DFT results

At the r2SCAN ΔSCF on r2SCAN+rVV10 geometries level, a C atom (in C5H8O2; bonded to 3 H and C; one of 2 alike) of reacted acetylacetone (enol) (turned into C6H11O2 (with CH3 from the slab, on Si)) on α-cristobalite SiO2(101) with 2.4 OSiMe3 and 2.4 OH per nm² (coverage 0.61 per nm²) (remark: not checked against measurements; one of several forms of this termination; other products may be lower) shows a shift in carbon 1s binding energy from that of carbon bonded to 3 H and one C and lying 1.50 Å from its heavy neighbour in gaseous acetylacetone (Hacac) of -1.49 eV, an initial-state part of the C 1s shift (relative to C bonded to 3 H and C in gaseous Hacac, 1.50 Å from its heavy neighbour) of -0.57 eV and a final-state (screening) part of the C 1s shift (relative to C bonded to 3 H and C in gaseous Hacac, 1.50 Å from its heavy neighbour) of -0.92 eV.